DFT results

crystal, symmetry, theory, formation energy from the elements [eV per atom]
La2AuZn4Si3, P-4m2, DFT-r2SCAN, -0.5